Simulation summary

With DFT-r2SCAN, we obtain for CaLa$_2$Pd (Cmcm, No. 63) an atomic volume of 33 Å^3/atom.